At the PBEsol on rescaled r2SCAN geometries level, the hydrogen interstitial (H<sub>i</sub>) in Nb<sub>4</sub>N<sub>3</sub> in I4/mmm, tetragonal (under 1 bar of H2, if no compound forms) (remark: not checked against measurements; beyond the dilute limit, so only a formal value) shows a log10 of the equilibrium concentration of dissolved H in atoms per host atom at 100 °C of 8.1, a log10 of the equilibrium concentration of dissolved H in atoms per host atom at 400 °C of 2.6 and a log10 of the equilibrium concentration of dissolved H in atoms per host atom at 800 °C of 0.2.